{"compound": "trigonal SrZn2F6", "space_group": "P-31m", "system": "V_Zn^×, 27-atom simulation cell, with respect to the elemental phases", "method": "r2SCAN meta-GGA", "formation energy E_f [eV]": 8.78}
{"compound": "Mg2TiGa", "space_group": "P4/mmm", "system": "neutral Ti vacancy, 32-atom cell, from the pure elements", "method": "DFT-LDA", "remark": "doubtful: it includes the strain energy of another functional's geometry", "formation energy E_f [eV]": 1.20}
{"compound": "YSeF", "space_group": "P4/nmm", "system": "neutral Y vacancy, 24-atom cell, from the pure elements", "method": "SevenNet-l3i5 (machine-learned potential)", "formation energy E_f [eV]": 6.32}
{"compound": "tetragonal TiNi6Ge", "space_group": "P4/mmm", "system": "V_Ni^× (next to 4 Ge and 8 Ni), 32-atom simulation cell, with respect to the elemental phases", "method": "HSE06 hybrid DFT", "remark": "doubtful: it includes the strain energy of another functional's geometry", "formation energy E_f [eV]": 1.18}